First-principles data

[PET-OMat-S (machine-learned potential)] GaAuSe2 (P-3m1, trigonal): elastic constant C11 = 64.50 GPa, elastic constant C12 = 81.83 GPa, elastic constant C13 = 61.37 GPa, elastic constant C33 = 116.0 GPa, elastic constant C44 = -38.57 GPa
[WC] AgNi2In (F-43m): density of states within about 0.2 eV of the Fermi level = 0.626 states/eV per atom, mean Fermi velocity = 5.514 10⁵ m/s